Relaxed structures from a DFT study of interstitial H near the interface of SiO2 on relaxed Si0.5Ge0.5(001)

They can include metastable forms and reference structures, such as a clean host or a free molecule. Learned potentials proposed many of the starting structures, and made any amorphous part.

A periodic cell (Ge47H5O72Si89, charge -1), relaxed in r2SCAN:
213
Lattice="11.1006 0 0 0 11.1006 0 0.0499 0.6202 30.3851" pbc="T T T"
O 10.441 5.552 0.116
O 10.955 0.354 0.312
O 5.386 9.185 0.39
O 3.545 10.96 0.424
Ge 6.654 1.157 0.507
Ge 1.697 7.325 0.477
Si 4.711 4.783 0.691
Si 6.63 6.305 0.726
Si 0.971 1.465 0.766
Si 9.938 10.267 0.815
Si 9.53 4.451 0.891
Si 5.866 8.306 1.697
Si 2.722 0.326 1.802
Ge 5.643 2.931 1.904
Si 2.87 5.743 1.869
Ge 0.124 8.567 1.929
Si 8.243 0.165 2.041
Ge 10.995 3.038 2.077
Si 8.208 5.651 2.31
Ge 4.251 7.188 3.219
Ge 4.139 1.589 3.275
Si 1.471 4.383 3.291
Ge 9.746 7.174 3.345
Si 6.991 9.744 3.292
Si 1.553 9.903 3.291
Ge 9.618 1.578 3.442
Si 6.951 4.168 3.538
Ge 5.547 11.185 4.636
Ge 0.057 0.131 4.685
Si 2.804 2.996 4.694
Ge 0.053 5.718 4.71
Ge 5.53 5.682 4.726
Si 2.878 8.539 4.69
Si 8.387 8.528 4.756
Si 8.347 2.924 4.913
Ge 6.952 1.464 6.145
Ge 1.452 1.569 6.085
Si 4.133 4.338 6.127
Si 9.755 4.351 6.149
Ge 1.482 7.13 6.085
Ge 7.012 7.081 6.097
Si 4.181 9.885 6.112
Si 9.748 9.889 6.121
Ge 0.062 2.974 7.51
Ge 5.566 2.959 7.499
Si 2.79 5.698 7.503
Si 8.367 5.693 7.512
Ge 0.061 8.53 7.506
Ge 5.605 8.526 7.484
Si 2.812 11.249 7.486
Si 8.371 11.214 7.517
Ge 9.734 1.548 8.884
Ge 4.155 1.556 8.902
Si 1.455 4.336 8.903
Si 7.009 4.317 8.887
Ge 4.175 7.109 8.868
Ge 9.722 7.11 8.895
Si 1.468 9.894 8.902
Si 7.009 9.871 8.895
Si 2.813 2.985 10.289
Si 8.386 2.962 10.267
Ge 0.026 5.673 10.279
Ge 5.582 5.691 10.261
Si 2.83 8.514 10.276
Si 8.349 8.521 10.277
Ge 0.057 11.253 10.3
Ge 5.607 11.251 10.277
Si 9.711 9.879 11.643
Ge 1.47 1.593 11.711
Ge 7.03 1.58 11.678
Si 4.173 4.346 11.666
Si 9.732 4.305 11.677
Ge 1.46 7.076 11.656
Ge 6.985 7.111 11.67
Si 4.198 9.883 11.651
Ge 5.623 3.037 13.044
Si 8.345 5.667 13.013
Ge 11.1 8.482 12.99
Si 2.882 11.264 13.034
Ge 0.063 3.017 13.134
Si 2.79 5.654 13.081
Ge 5.565 8.523 13.081
Si 8.392 11.249 13.056
Si 1.421 9.881 14.274
Ge 4.257 1.613 14.431
Ge 9.73 7.003 14.405
Si 7.058 9.857 14.425
Ge 9.72 1.582 14.484
Si 6.961 4.449 14.48
Ge 4.096 7.106 14.458
Si 1.524 4.299 14.592
Si 8.317 3.039 15.811
Si 2.649 8.528 15.755
Si 8.427 8.472 15.775
Ge 0.126 11.233 15.764
Ge 5.724 11.267 15.798
Ge 0.086 5.737 15.945
Ge 5.531 5.829 15.913
Si 2.976 2.973 15.968
Si 2.048 0.956 16.914
Ge 3.747 10.311 16.856
Si 10.229 9.43 16.953
Si 0.851 7.73 17.111
Si 7.062 1.619 17.178
Si 6.941 7.325 17.222
Ge 9.816 4.192 17.32
Si 4.281 4.633 17.61
H 10.795 3.121 17.826
O 8.272 0.964 18.125
O 7.586 6.189 18.197
O 2.697 4.698 18.256
O 6.384 8.472 18.288
H 3.945 9.972 18.33
Si 5.456 2.783 18.457
H 4.728 5.757 18.536
O 9.791 9.9 18.478
O 1.794 0.819 18.568
O 1.072 7.528 18.756
O 4.188 1.815 18.862
Si 8.773 5.504 19.043
Si 8.875 11.021 19.2
Si 2.781 1.573 19.606
O 9.752 6.712 19.563
Si 2.078 4.436 19.715
O 0.625 5.124 19.803
Si 6.546 9.065 19.783
O 6.284 3.006 19.857
Si 0.24 6.694 19.868
O 7.594 10.288 19.877
O 1.934 2.874 20.032
O 9.821 0.671 20.31
O 5.103 9.587 20.345
O 8.123 4.806 20.366
O 7.047 7.918 20.844
Si 6.728 4.158 20.879
O 3.186 0.83 20.974
O 2.941 4.997 20.954
O 5.554 5.261 20.967
O 3.92 7.369 21.07
O 0.574 7.256 21.348
Si 4.167 5.837 21.52
Si 4.318 8.851 21.564
Si 10.406 11.39 21.775
O 9.884 9.884 22.023
O 0.91 11.355 22.029
O 3.007 9.63 22.081
Si 2.51 11.173 22.21
O 6.949 3.446 22.309
Si 6.827 7.9 22.45
O 5.42 8.664 22.766
O 9.775 1.276 22.882
Si 0.501 6.952 22.928
O 6.815 6.395 23.026
O 4.14 5.735 23.144
O 10.963 5.503 23.253
O 8.004 8.61 23.252
Si 9.508 9.111 23.374
O 3.063 0.622 23.634
O 1.943 7.059 23.628
O 10.625 8.002 23.655
Si 6.547 3.022 23.806
O 5.146 2.228 23.882
Si 9.263 1.971 24.238
O 9.759 3.481 24.195
O 7.653 1.971 24.339
Si 3.186 6.307 24.315
Si 10.076 5.005 24.506
Si 7.123 5.888 24.534
O 9.472 10.061 24.65
Si 4.019 1.397 24.687
O 6.523 4.387 24.701
O 8.723 5.858 24.706
O 2.728 5.061 25.224
O 3.941 7.38 25.255
O 3.107 2.474 25.466
O 9.836 1.285 25.593
O 6.506 6.95 25.599
O 4.681 11.516 25.813
O 10.896 5.12 25.889
Si 10.118 10.822 25.877
O 0.619 10.573 25.994
Si 3.153 3.885 26.231
Si 5.163 7.557 26.297
O 5.236 9.116 26.74
O 4.589 4.159 26.919
Si 4.487 10.518 27.086
O 9.446 10.252 27.238
O 2.893 10.281 27.276
Si 1.415 10.883 27.377
O 2.134 3.836 27.458
Si 10.616 5.039 27.468
O 1.329 1.366 27.623
O 4.923 6.678 27.638
O 9.113 5.554 27.804
O 10.792 3.512 28.029
Si 5.143 5.131 28.081
Si 1.159 2.838 28.239
O 6.699 4.716 28.23
O 0.585 6.031 28.187
O 5.006 11.13 28.514
Si 10.149 9.687 28.581
O 0.612 10.158 28.583
O 10.21 8.089 28.721
Si 7.974 5.397 28.939
Si 0.174 7.041 29.388
O 4.409 4.955 29.514
O 7.449 6.797 29.616
H 7.429 2.291 29.656
O 1.578 2.799 29.791
O 9.325 10.293 29.825
O 8.582 4.441 30.118
Si 5.059 11.258 30.155
H 2.774 8.945 30.335

A periodic cell (Ge47H5O72Si89, charge -1), relaxed in r2SCAN:
213
Lattice="11.1006 0 0 0 11.1006 0 0.0499 0.6202 30.3851" pbc="T T T"
O 10.548 5.42 0.134
O 10.968 0.396 0.31
O 5.344 9.202 0.425
O 3.519 10.996 0.423
Ge 6.644 1.162 0.522
Ge 1.712 7.323 0.497
Si 4.703 4.779 0.712
Si 6.607 6.314 0.74
Si 0.95 1.514 0.838
Si 9.932 10.307 0.774
Si 9.523 4.425 0.905
Si 5.845 8.311 1.714
Si 2.713 0.346 1.817
Ge 5.644 2.935 1.922
Si 2.864 5.734 1.89
Ge 0.111 8.586 1.9
Si 8.24 0.163 2.043
Ge 10.941 3.028 2.165
Si 8.21 5.666 2.303
Ge 4.248 7.177 3.237
Ge 4.142 1.591 3.289
Si 1.461 4.38 3.313
Ge 9.752 7.185 3.336
Si 6.992 9.738 3.296
Si 1.543 9.905 3.284
Ge 9.589 1.545 3.493
Si 6.965 4.174 3.54
Ge 5.552 11.182 4.64
Ge 0.058 0.115 4.704
Si 2.803 2.992 4.707
Ge 0.052 5.728 4.715
Ge 5.538 5.676 4.736
Si 2.87 8.537 4.688
Si 8.391 8.523 4.76
Si 8.333 2.921 4.934
Ge 1.457 1.559 6.094
Si 4.14 4.331 6.137
Si 9.76 4.346 6.147
Ge 1.485 7.131 6.091
Ge 7.023 7.072 6.105
Si 4.183 9.876 6.107
Si 9.752 9.875 6.134
Ge 6.945 1.458 6.16
Ge 5.567 2.948 7.512
Ge 0.067 2.971 7.509
Si 2.796 5.697 7.505
Si 8.38 5.678 7.516
Ge 0.067 8.519 7.517
Ge 5.611 8.519 7.481
Si 2.821 11.236 7.488
Si 8.376 11.208 7.52
Ge 4.165 1.536 8.908
Ge 9.744 1.541 8.883
Si 1.463 4.329 8.899
Si 7.023 4.3 8.89
Ge 4.189 7.101 8.87
Ge 9.74 7.088 8.899
Si 1.481 9.881 8.906
Si 7.019 9.859 8.893
Si 8.397 2.944 10.274
Si 2.826 2.974 10.274
Ge 0.047 5.661 10.292
Ge 5.604 5.681 10.256
Si 2.845 8.502 10.281
Si 8.362 8.501 10.263
Ge 0.069 11.245 10.293
Ge 5.623 11.233 10.285
Si 4.195 4.326 11.643
Si 9.729 9.852 11.618
Ge 7.055 1.546 11.692
Ge 1.487 1.589 11.693
Si 9.742 4.292 11.678
Ge 1.492 7.06 11.671
Ge 7.008 7.098 11.667
Si 4.219 9.861 11.661
Ge 5.643 3.032 13.027
Si 8.37 5.667 13.018
Ge 11.115 8.474 12.978
Si 2.89 11.254 13.017
Ge 0.074 2.994 13.116
Si 2.843 5.627 13.079
Ge 5.59 8.494 13.092
Si 8.421 11.19 13.053
Si 1.443 9.871 14.258
Ge 9.745 1.54 14.447
Ge 4.303 1.573 14.404
Ge 9.766 7 14.405
Si 7.083 9.805 14.447
Si 6.996 4.414 14.465
Ge 4.155 7.06 14.488
Si 1.5 4.327 14.556
Si 8.395 3.03 15.742
Si 2.686 8.51 15.711
Si 8.427 8.396 15.816
Ge 0.132 11.204 15.764
Ge 5.768 11.25 15.8
Si 2.863 2.855 15.874
Ge 0.095 5.738 15.951
Ge 5.633 5.796 15.958
Ge 3.808 10.249 16.837
Si 10.235 9.395 16.941
Si 2.066 0.837 16.967
Si 7.181 1.596 17.123
Si 0.894 7.773 17.081
Si 4.292 4.239 17.19
Ge 9.842 4.158 17.287
Si 7.118 7.132 17.384
H 10.905 3.045 17.526
O 8.407 0.921 18.016
O 3.41 5.112 18.316
O 7.797 5.998 18.285
H 4.01 9.861 18.293
Si 5.562 2.674 18.409
O 6.452 8.292 18.369
O 9.841 9.854 18.482
O 1.929 0.728 18.635
O 1.129 7.765 18.737
O 4.431 1.599 18.951
Si 8.91 10.992 19.15
O 0.942 5.279 19.246
Si 8.992 5.321 19.342
O 2.246 3.053 19.459
Si 2.38 4.633 19.475
O 9.886 6.729 19.508
Si 2.93 1.612 19.556
O 6.271 3.33 19.709
Si 0.373 6.719 19.731
Si 6.564 9.055 19.79
O 7.566 10.318 19.759
H 9.931 4.347 20.021
O 9.79 0.664 20.288
O 5.096 9.588 20.283
O 7.931 5.147 20.622
Si 6.559 4.404 20.874
O 5.376 5.499 20.905
O 2.843 5.028 20.969
O 7.083 8.044 20.955
O 3.057 1.188 21.101
O 3.704 7.498 21.091
O 0.748 6.952 21.293
Si 3.996 5.976 21.541
Si 4.24 8.957 21.515
Si 10.319 11.376 21.769
O 2.967 9.837 21.946
O 9.869 9.837 21.958
O 0.812 11.445 22.053
O 6.555 3.544 22.243
Si 2.416 11.335 22.224
Si 6.756 8.052 22.535
O 5.302 8.762 22.75
Si 0.398 6.709 22.841
O 9.576 1.191 22.87
O 6.759 6.542 23.093
O 3.988 5.852 23.153
O 10.253 7.629 23.247
O 10.944 5.241 23.252
Si 9.472 9.011 23.274
O 7.872 8.866 23.362
O 2.92 0.649 23.707
Si 6.318 3.111 23.761
O 1.709 7.019 23.756
O 4.94 2.302 23.941
Si 9.052 1.877 24.227
O 7.459 2.065 24.205
O 9.747 3.3 24.393
Si 3.042 6.338 24.37
Si 10.017 4.864 24.526
Si 7.047 5.914 24.553
O 9.943 9.742 24.603
O 6.337 4.461 24.675
O 8.64 5.702 24.683
Si 3.881 1.413 24.762
O 2.7 5.042 25.261
O 3.84 7.403 25.293
O 9.402 1 25.539
O 2.97 2.445 25.607
O 6.451 6.969 25.647
O 4.608 11.517 25.833
O 10.842 5.123 25.89
Si 10.102 10.692 25.854
O 0.593 10.866 26.085
Si 3.102 3.889 26.301
Si 5.083 7.559 26.322
O 5.154 9.116 26.774
O 4.563 4.125 26.952
Si 4.429 10.531 27.119
O 9.446 10.01 27.173
O 2.838 10.333 27.346
Si 10.588 5.084 27.473
Si 1.381 10.983 27.488
O 2.119 3.918 27.56
O 4.846 6.659 27.651
O 9.086 5.595 27.819
O 1.367 1.427 27.901
O 10.776 3.574 28.081
Si 5.113 5.12 28.097
O 0.555 6.115 28.141
O 6.679 4.736 28.229
Si 1.149 2.942 28.373
O 4.994 11.14 28.533
Si 10.109 9.64 28.597
O 0.562 10.129 28.593
Si 7.948 5.417 28.948
O 10.149 8.072 28.924
Si 0.186 7.02 29.436
O 4.403 4.938 29.542
O 7.418 6.812 29.628
H 7.417 2.296 29.67
O 9.29 10.39 29.77
O 1.531 2.992 29.935
O 8.557 4.457 30.124
Si 5.037 11.273 30.172
H 2.786 8.937 30.342

A periodic cell (Ge47H5O72Si89, net moment 1 μB), relaxed in r2SCAN:
213
Lattice="11.1006 0 0 0 11.1006 0 0.0499 0.6202 30.3851" pbc="T T T"
O 10.417 5.566 0.137
O 10.933 0.344 0.319
O 5.374 9.181 0.391
O 3.534 10.954 0.433
Ge 6.642 1.155 0.512
Ge 1.685 7.32 0.48
Si 4.698 4.782 0.69
Si 6.62 6.299 0.727
Si 0.952 1.452 0.765
Si 9.919 10.252 0.813
Si 9.518 4.449 0.9
Si 5.852 8.301 1.695
Si 2.705 0.319 1.804
Ge 5.626 2.927 1.903
Si 2.855 5.737 1.87
Ge 0.108 8.558 1.93
Si 8.227 0.156 2.039
Ge 10.984 3.031 2.076
Si 8.189 5.643 2.319
Ge 4.234 7.183 3.218
Ge 4.12 1.587 3.273
Si 1.456 4.377 3.291
Ge 9.728 7.169 3.344
Si 6.973 9.739 3.292
Si 1.534 9.896 3.292
Ge 9.601 1.572 3.437
Si 6.928 4.162 3.541
Ge 5.526 11.179 4.631
Ge 0.036 0.125 4.682
Si 2.785 2.989 4.693
Ge 0.033 5.711 4.706
Ge 5.507 5.677 4.727
Si 2.86 8.532 4.688
Si 8.368 8.523 4.755
Si 8.327 2.916 4.909
Ge 6.931 1.457 6.14
Ge 1.431 1.563 6.081
Si 4.111 4.332 6.128
Si 9.734 4.345 6.144
Ge 1.461 7.124 6.08
Ge 6.991 7.077 6.094
Si 4.16 9.88 6.108
Si 9.727 9.885 6.117
Ge 0.04 2.968 7.504
Ge 5.546 2.952 7.492
Si 2.763 5.691 7.5
Si 8.345 5.688 7.506
Ge 0.038 8.523 7.498
Ge 5.585 8.522 7.479
Si 2.789 11.242 7.479
Si 8.347 11.207 7.512
Ge 4.133 1.55 8.893
Ge 9.708 1.545 8.876
Si 1.425 4.332 8.899
Si 6.985 4.314 8.88
Ge 4.153 7.1 8.856
Ge 9.697 7.107 8.887
Si 1.444 9.887 8.892
Si 6.986 9.867 8.893
Si 2.791 2.98 10.275
Si 8.359 2.958 10.258
Ge 5.56 5.689 10.254
Ge 11.092 5.668 10.275
Si 2.806 8.502 10.258
Si 8.324 8.515 10.273
Ge 0.028 11.245 10.287
Ge 5.582 11.248 10.273
Ge 1.434 7.071 11.64
Si 4.174 9.863 11.631
Si 9.684 9.875 11.636
Ge 1.445 1.589 11.688
Ge 7.005 1.581 11.672
Si 4.152 4.338 11.654
Si 9.689 4.306 11.674
Ge 6.96 7.106 11.668
Ge 5.601 3.042 13.044
Si 8.304 5.664 13.028
Ge 11.075 8.473 12.975
Si 2.843 11.238 12.995
Si 8.365 11.25 13.045
Ge 0.028 3.003 13.108
Si 2.771 5.649 13.059
Ge 5.542 8.52 13.079
Si 1.392 9.876 14.257
Ge 4.251 1.561 14.384
Ge 9.71 7.002 14.396
Ge 4.051 7.109 14.446
Si 7.028 9.869 14.42
Ge 9.693 1.583 14.473
Si 6.927 4.439 14.509
Si 1.458 4.336 14.558
Si 2.617 8.526 15.738
Si 8.416 8.49 15.744
Ge 0.076 11.211 15.744
Si 2.756 2.77 15.797
Si 8.314 3.041 15.82
Ge 5.705 11.269 15.822
Ge 5.519 5.885 15.908
Ge 0.053 5.748 15.96
Si 1.994 0.832 16.943
Si 10.194 9.427 16.948
Ge 3.748 10.265 16.865
Si 0.823 7.756 17.101
Si 7.075 1.621 17.19
Si 6.981 7.346 17.199
Ge 9.825 4.17 17.33
H 10.815 3.096 17.804
Si 4.599 4.88 17.879
O 8.273 0.953 18.131
O 7.646 6.193 18.14
O 2.975 4.851 18.279
O 6.411 8.467 18.276
H 3.935 9.924 18.338
Si 5.508 2.774 18.516
O 9.781 9.892 18.477
O 1.793 0.773 18.596
O 4.175 1.849 18.747
O 1.045 7.624 18.749
H 5.117 5.921 18.8
Si 8.784 5.487 19.04
Si 8.878 11.015 19.215
Si 2.8 1.599 19.56
O 0.734 5.185 19.638
O 9.77 6.672 19.59
Si 2.187 4.51 19.66
Si 0.267 6.72 19.847
Si 6.556 9.051 19.781
O 1.975 2.943 19.855
O 7.6 10.277 19.889
O 6.262 2.916 19.962
O 9.826 0.678 20.307
O 8.083 4.78 20.327
O 5.101 9.566 20.31
O 7.037 7.895 20.836
Si 6.74 4.109 20.938
O 3.221 0.93 20.957
O 2.953 4.999 20.985
O 5.547 5.186 21.051
O 3.955 7.351 21.121
O 0.616 7.218 21.34
Si 4.179 5.821 21.597
Si 4.331 8.862 21.561
Si 10.433 11.412 21.773
O 3.024 9.681 22.019
O 9.953 9.893 22.017
O 0.945 11.422 21.983
Si 2.543 11.229 22.178
O 7.043 3.433 22.361
Si 6.835 7.918 22.45
O 5.442 8.714 22.756
O 9.787 1.282 22.882
Si 0.528 6.945 22.929
O 6.801 6.423 23.045
O 4.136 5.713 23.208
O 8.033 8.636 23.205
O 11.007 5.493 23.263
Si 9.539 9.118 23.359
O 3.097 0.652 23.608
O 1.968 7.091 23.628
O 10.634 7.989 23.632
O 5.191 2.229 23.896
Si 6.594 3.018 23.856
O 9.789 3.481 24.204
Si 9.301 1.969 24.257
O 7.693 1.969 24.4
Si 3.182 6.332 24.362
Si 10.099 5.008 24.511
Si 7.141 5.903 24.546
O 9.496 10.056 24.642
Si 4.034 1.422 24.687
O 6.55 4.4 24.722
O 8.744 5.869 24.674
O 2.688 5.112 25.279
O 3.965 7.407 25.271
O 3.115 2.522 25.423
O 9.902 1.272 25.59
O 6.533 6.966 25.615
O 4.656 11.536 25.827
O 10.898 5.133 25.901
Si 10.149 10.804 25.877
O 0.644 10.528 26.001
Si 3.145 3.906 26.238
Si 5.191 7.578 26.314
O 5.268 9.139 26.745
O 4.586 4.187 26.91
Si 4.492 10.526 27.097
O 9.458 10.245 27.232
O 2.907 10.251 27.299
Si 1.429 10.855 27.388
O 2.142 3.812 27.472
Si 10.613 5.019 27.479
O 1.345 1.343 27.61
O 4.945 6.696 27.651
O 9.109 5.534 27.81
O 10.789 3.482 28.01
Si 5.142 5.143 28.085
Si 1.156 2.811 28.233
O 6.692 4.708 28.241
O 0.581 5.995 28.22
O 5.006 11.146 28.522
Si 10.151 9.675 28.578
O 0.613 10.15 28.597
O 10.215 8.075 28.705
Si 7.97 5.387 28.946
Si 0.164 7.029 29.397
O 4.395 4.964 29.512
O 7.446 6.788 29.623
H 7.419 2.287 29.662
O 1.56 2.776 29.789
O 9.317 10.271 29.821
O 8.578 4.431 30.126
Si 5.049 11.258 30.163
H 2.765 8.941 30.347

A periodic cell (Ge47H5O72Si89, charge +1), relaxed in r2SCAN:
213
Lattice="11.1006 0 0 0 11.1006 0 0.0499 0.6202 30.3851" pbc="T T T"
O 10.447 5.543 0.125
O 10.953 0.363 0.331
O 5.376 9.187 0.418
Ge 6.646 1.161 0.525
Ge 1.688 7.328 0.477
O 3.537 10.961 0.455
Si 4.7 4.784 0.703
Si 6.621 6.301 0.734
Si 0.965 1.472 0.796
Si 9.93 10.276 0.817
Si 9.528 4.452 0.901
Si 5.861 8.302 1.712
Si 2.712 0.328 1.825
Ge 5.635 2.934 1.916
Si 2.855 5.746 1.874
Ge 0.115 8.57 1.927
Si 8.235 0.167 2.051
Ge 10.982 3.041 2.1
Si 8.202 5.653 2.319
Ge 4.238 7.187 3.225
Ge 4.132 1.595 3.288
Si 1.462 4.386 3.301
Ge 9.738 7.18 3.345
Si 6.985 9.744 3.301
Si 1.539 9.9 3.3
Ge 9.604 1.579 3.453
Si 6.943 4.172 3.545
Ge 5.537 11.184 4.638
Ge 0.044 0.131 4.689
Si 2.794 2.999 4.702
Ge 0.04 5.721 4.711
Ge 5.518 5.684 4.728
Si 2.867 8.537 4.694
Si 8.38 8.529 4.762
Si 8.334 2.926 4.92
Ge 6.94 1.462 6.145
Ge 1.44 1.568 6.086
Si 4.124 4.342 6.131
Si 9.743 4.354 6.149
Ge 1.471 7.13 6.084
Ge 7.001 7.082 6.097
Si 4.169 9.885 6.112
Si 9.738 9.891 6.124
Ge 0.049 2.975 7.507
Ge 5.556 2.958 7.492
Si 2.778 5.7 7.503
Si 8.353 5.693 7.509
Ge 0.052 8.53 7.5
Ge 5.596 8.529 7.482
Si 2.797 11.246 7.483
Si 8.358 11.214 7.517
Ge 9.72 1.549 8.881
Ge 4.142 1.557 8.89
Si 1.443 4.335 8.895
Si 6.995 4.314 8.88
Ge 4.163 7.114 8.863
Ge 9.711 7.113 8.884
Si 1.454 9.891 8.899
Si 6.996 9.875 8.895
Ge 5.567 5.687 10.248
Si 2.798 2.978 10.276
Si 8.368 2.962 10.261
Ge 0.016 5.676 10.263
Si 2.817 8.515 10.272
Si 8.341 8.524 10.266
Ge 0.039 11.248 10.292
Ge 5.593 11.261 10.27
Si 4.157 4.337 11.648
Ge 1.442 7.076 11.647
Ge 6.977 7.104 11.644
Si 4.18 9.898 11.638
Si 9.695 9.878 11.639
Ge 1.456 1.587 11.696
Ge 7.017 1.582 11.681
Si 9.725 4.303 11.653
Ge 5.597 3.045 13.047
Si 8.362 5.684 12.985
Ge 5.569 8.536 13.04
Ge 11.089 8.484 12.983
Si 2.853 11.259 13.033
Ge 0.029 2.995 13.108
Si 2.766 5.627 13.057
Si 8.378 11.247 13.053
Si 1.397 9.881 14.279
Ge 4.272 1.573 14.431
Si 7.008 4.426 14.444
Ge 9.732 7.004 14.402
Ge 4.03 7.146 14.388
Si 7.036 9.858 14.415
Ge 9.7 1.579 14.486
Si 1.434 4.325 14.56
Ge 5.771 6.131 15.684
Si 2.62 8.52 15.75
Si 8.453 8.509 15.749
Si 8.317 3.034 15.837
Ge 0.084 11.217 15.78
Ge 5.714 11.231 15.829
Si 2.758 2.812 15.868
Ge 0.043 5.736 15.974
H 4.918 5.133 16.757
Ge 3.759 10.236 16.893
Si 1.999 0.804 17.006
Si 10.23 9.416 16.988
Si 0.842 7.727 17.119
Si 7.128 1.541 17.182
Si 7.057 7.42 17.289
Si 4.027 4.027 17.418
Ge 9.806 4.167 17.352
H 10.793 3.095 17.836
O 8.369 0.914 18.087
O 7.598 6.199 18.205
O 6.423 8.514 18.33
O 3.142 4.956 18.449
H 3.951 9.847 18.351
Si 5.488 2.535 18.509
O 9.775 9.823 18.521
O 1.796 0.709 18.661
O 1.063 7.579 18.76
O 4.285 1.496 18.907
Si 8.764 5.472 19.071
Si 8.91 10.998 19.23
Si 2.836 1.482 19.638
O 0.774 5.14 19.643
O 9.789 6.632 19.582
Si 2.246 4.513 19.744
O 2.152 2.928 19.754
Si 6.554 9.108 19.843
O 6.197 3.037 19.864
Si 0.283 6.675 19.859
O 7.578 10.352 19.896
O 9.864 0.658 20.311
O 8.063 4.788 20.365
O 5.091 9.592 20.37
Si 6.657 4.181 20.902
O 5.487 5.295 20.914
O 7.074 7.957 20.876
O 3.126 0.93 21.103
O 2.899 4.978 21.128
O 3.879 7.374 21.087
O 0.611 7.174 21.349
Si 4.149 5.867 21.607
Si 4.301 8.852 21.594
Si 10.383 11.373 21.811
O 9.83 9.873 22.014
O 3 9.653 22.086
O 0.881 11.323 22.095
O 6.844 3.454 22.313
Si 2.477 11.177 22.302
Si 6.831 7.9 22.487
O 5.408 8.644 22.779
O 9.733 1.28 22.876
Si 0.504 6.915 22.942
O 6.835 6.377 23.01
O 4.192 5.791 23.217
O 10.955 5.478 23.274
O 7.988 8.615 23.308
Si 9.502 9.102 23.388
O 1.948 7.042 23.633
O 10.622 7.987 23.615
O 3.034 0.593 23.724
Si 6.498 3.02 23.831
O 5.09 2.245 23.915
Si 9.215 1.968 24.241
O 9.681 3.487 24.177
O 7.603 1.949 24.313
Si 3.178 6.318 24.376
Si 10.05 4.992 24.526
Si 7.117 5.891 24.543
O 9.525 10.065 24.646
O 6.523 4.389 24.713
O 8.716 5.878 24.724
Si 3.996 1.399 24.756
O 2.714 5.047 25.235
O 3.895 7.4 25.326
O 3.072 2.468 25.524
O 9.797 1.293 25.592
O 6.469 6.965 25.571
O 10.876 5.07 25.903
Si 10.125 10.84 25.891
O 4.694 11.53 25.859
O 0.627 10.628 26.016
Si 3.135 3.889 26.27
Si 5.155 7.569 26.33
O 5.24 9.126 26.771
O 4.581 4.171 26.929
Si 4.487 10.523 27.125
O 9.444 10.252 27.237
O 2.893 10.29 27.302
Si 1.418 10.9 27.411
O 2.126 3.861 27.503
Si 10.604 5.029 27.489
O 1.343 1.379 27.686
O 4.952 6.68 27.666
O 9.1 5.545 27.816
O 10.788 3.514 28.075
Si 5.144 5.127 28.101
O 0.567 6.046 28.18
Si 1.161 2.854 28.288
O 6.694 4.694 28.253
O 5.004 11.136 28.549
Si 10.138 9.692 28.588
O 0.603 10.155 28.595
O 10.187 8.094 28.745
Si 7.966 5.385 28.955
Si 0.16 7.045 29.391
O 4.399 4.954 29.53
O 7.439 6.785 29.63
H 7.42 2.295 29.674
O 1.582 2.828 29.84
O 9.314 10.312 29.827
O 8.578 4.435 30.138
Si 5.051 11.261 30.186
H 2.771 8.95 30.354
